Computed values

Formula & Case & Functional & Remark & ΔE$_{elec}$ of reaction [eV] & Free energy change of the reaction at 200 °C, 1 bar of each gas [eV] & Free energy change of the reaction at 300 °C, 1 bar of each gas [eV] & Free energy change of the reaction at 400 °C, 1 bar of each gas [eV] \\
\hline
reaction Ru(chd)(CO)3(g) → Ru(s) + chd(g) + 3 CO(g) & chd: 1,3-cyclohexadiene & r2SCAN+rVV10//rev-vdW-DF2 & this method missed its lab check, putting depositions too far uphill & 3.02 & 0.71 & 0.27 & -0.16 \\
reaction MoO2Cl2(g) + 4 BH3(g) → Mo(s) + 2 BH2Cl(g) + 2 BH2OH(g) + H2(g) & - & rev-vdW-DF2 & this method missed its lab check, putting depositions too far uphill & -4.28 & -4.02 & -4.02 & -4.01 \\
reaction Rh(EtCp)(CO)2(g) + 41/2 H2O2(g) → Rh(s) + 9 CO2(g) + 25 H2O(g) & - & optB88-vdW//rev-vdW-DF2 & this method missed its lab check, putting depositions too far uphill & -63.80 & -72.05 & -73.68 & -75.26 \\
net deposition reaction WCl$_6$ (g) + 10 SiH$_3$Cl (g) -> WSi$_2$ (s) + 8 SiCl$_2$ (g) + 15 H$_2$ (g) & - & RPBE//rev-vdW-DF2 & this method missed its lab check, putting depositions too far uphill & 5.99 & -2.12 & -3.63 & -5.15 \\